Calculated properties

PbBi4Ta2O11Te (space group Ima2) by r2SCAN → net magnetic moment 0.00 μB/atom
Ge$_2$In$_4$MgN$_8$Zn (space group P$\bar{4}$, tetragonal) by r2SCANh → net magnetic moment 0.00 μB/atom
Hg4PbBi3 (space group I4/mmm) by r2SCAN → net magnetic moment 0.00 μB/atom
CuSbSe (space group Pbcn, orthorhombic) by r2SCAN+rVV10 → net magnetic moment 0.00 μB/atom
barium gallate (BaGa$_2$O$_4$) (space group P2$_1$, monoclinic) by r2SCAN → net magnetic moment 0.00 μB/atom
Li$_2$N$_4$YZr$_2$ (space group R$\bar{3}$m, rhombohedral) by r2SCAN → net magnetic moment 0.00 μB/atom
rock-salt scandium monophosphide by r2SCAN → net magnetic moment 0.00 μB/atom
Ca3Ta2Nb4O12 (space group Pmm2) by r2SCAN → net magnetic moment 0.00 μB/atom
B$_4$O$_8$Si (space group C2, monoclinic) by r2SCAN → net magnetic moment 0.00 μB/atom
TaOBr2 (space group Pmmn) by vdW-DF-cx → net magnetic moment 0.00 μB/atom
Bi$_6$Cu$_2$Sn (space group R$\bar{3}$m, rhombohedral) by r2SCAN+rVV10 → net magnetic moment 0.00 μB/atom
Ag$_2$HgSiTe$_4$ (space group Pmn2$_1$, orthorhombic) by r2SCAN → net magnetic moment 0.00 μB/atom